Calculated properties

1. cubic perovskite TaSrO3 [Pm-3m]: r2SCAN meta-GGA volume 13 Å^3/atom